DFT results

PBEsol gives a (1 0 0) slab of GdScGe (space group I4/mmm) (4.2 Å film) a γ_surf of 1.24 J/m^2.
r2SCAN+SOC predicts that a (1 1 0) slab of Ti3RhPt2 (space group P4/mmm) (8.0 Å film) (remark: doubtful: it includes the strain energy of another functional's geometry) has a γ_surf of 2.18 J/m^2.
r2SCAN+D3(BJ) predicts that a (0 1 0) slab of Zr2ZnSi (space group Amm2) (3.8 Å film) has a γ_surf of 2.37 J/m^2.
MACE-MPA-0 (machine-learned potential) predicts that a (1 0 0) slab of CaPdGa2Ge (space group I4mm) (8.2 Å film) has a γ_surf of 0.77 J/m^2.
HSE06 gives a (1 0 0) slab of Mg3SnSe4 (space group I-42m) (6.1 Å film) (remark: doubtful: it includes the strain energy of another functional's geometry) a γ_surf of 0.64 J/m^2.
SG4 predicts that a (1 1 0) slab of Sc3Ir2Zn (space group P4/mmm) (9.0 Å film) (remark: doubtful: it includes the strain energy of another functional's geometry) has a γ_surf of 1.77 J/m^2.
HSE06 predicts that a (1 0 1) slab of BaAl2Si2 (space group I4/mmm) (8.0 Å film) (remark: doubtful: it includes the strain energy of another functional's geometry) has a γ_surf of 0.67 J/m^2.
HSE06 predicts that a (11-20) slab of K6O2Se (space group P-31m) (6.9 Å film) has a γ_surf of 0.23 J/m^2.
r2SCAN+SOC gives a (11-20) slab of MgIr2Sn2 (space group P-3m1) (8.9 Å film) (remark: doubtful: it includes the strain energy of another functional's geometry) a γ_surf of 1.13 J/m^2.
HSE06 predicts that a (0 1 0) slab of RbI3 (rubidium triiodide) (space group Pnma) (13.1 Å film) has a γ_surf of 0.04 J/m^2.
r2SCAN+rVV10 gives a (0001) slab of Bi3Se3O (space group P63/m) (15.1 Å film) a γ_surf of 0.31 J/m^2.
PET-OMat-S (machine-learned potential) predicts that a (11-20) slab of MnFeCoNi (space group P3m1) (6.1 Å film) has a γ_surf of 2.54 J/m^2.
vdW-DF3-opt2 gives a (1 0 0) slab of AuTlS2 (space group P4/mbm) (11.1 Å film) a γ_surf of 0.30 J/m^2.
PET-MAD-S 1.6 (machine-learned potential) gives a (1 1 0) slab of Ag2Cu (space group P4/nmm) (8.0 Å film) a γ_surf of 1.16 J/m^2.
vdW-DF-C09 gives a (1 0 0) slab of LaIrSbO (space group P4/nmm) (8.4 Å film) (remark: doubtful: it includes the strain energy of another functional's geometry) a γ_surf of 1.38 J/m^2.
r2SCAN predicts that a (0 0 1) slab of Mg2IrZn2 (space group C2/c) (13.2 Å film) has a γ_surf of 1.24 J/m^2.
HSE06 predicts that a (0 0 1) slab of HfFeGe (space group P4/nmm) (12.4 Å film) (remark: doubtful: it includes the strain energy of another functional's geometry) has a γ_surf of 1.09 J/m^2.
HSE06 gives a (0 1 0) slab of PtPdTe2Se2 (space group P21/c) (13.0 Å film) (remark: doubtful: it includes the strain energy of another functional's geometry) a γ_surf of 0.29 J/m^2.
HSE06 predicts that a (1 0 0) slab of CoPtCu (space group I4mm) (6.7 Å film) (remark: doubtful: it includes the strain energy of another functional's geometry) has a γ_surf of 1.83 J/m^2.
PBEsol predicts that the (010) surface of La2AlSi (space group Amm2) (4.5 Å film) has a γ_surf of 1.17 J/m^2.
HSEsol+SOC predicts that a (1 0 0) slab of BaZnTiSe4 (space group P4/nbm) (12.2 Å film) (remark: doubtful: it includes the strain energy of another functional's geometry) has a γ_surf of 0.23 J/m^2.
SevenNet-l3i5 (machine-learned potential) predicts that a (1 1 0) slab of Fe3Co2 (space group P4/mmm) (7.9 Å film) has a γ_surf of 2.37 J/m^2.
EAM (force field) predicts that a (1 0 0) slab of Ni7Cu3 (space group C2/m) (12.3 Å film) has a γ_surf of 1.86 J/m^2.
HSE12 predicts that a (0 0 1) slab of AgZn4 (space group I4/mmm) (9.6 Å film) (remark: doubtful: it includes the strain energy of another functional's geometry) has a γ_surf of 1.08 J/m^2.
LDA predicts that a (0 0 1) slab of Ti4Pd4Au3 (space group I4/mmm) (15.7 Å film) (remark: doubtful: it includes the strain energy of another functional's geometry) has a γ_surf of 2.49 J/m^2.
HSE06 predicts that the (100) surface of Li2AcBS4 (space group I-42m) (12.6 Å film) has a γ_surf of 0.69 J/m^2.
PBEsol gives a (1 0 0) slab of YRh2GaSi (space group P4/nmm) (8.1 Å film) a γ_surf of 1.71 J/m^2.
HSE06 gives a (0 1 0) slab of ScIn2N3 (space group Immm) (7.0 Å film) a γ_surf of 0.95 J/m^2.
r2SCAN+SOC predicts that a (0 0 1) slab of TiTaB3 (space group Cmcm) (6.1 Å film) (remark: doubtful: it includes the strain energy of another functional's geometry) has a γ_surf of 3.88 J/m^2.
r2SCAN predicts that a (0 1 0) slab of Ga6P2As3Sb (space group Cm) (6.0 Å film) has a γ_surf of 0.69 J/m^2.
HSE06 gives a (0 0 1) slab of NaRuBi2O6 (space group P21/c) (4.0 Å film) (remark: not the ground state) a γ_surf of 0.72 J/m^2.
mBEEF predicts that a (1 0 0) slab of ScRu2Ga2 (space group P4/mbm) (14.1 Å film) (remark: doubtful: it includes the strain energy of another functional's geometry) has a γ_surf of 2.08 J/m^2.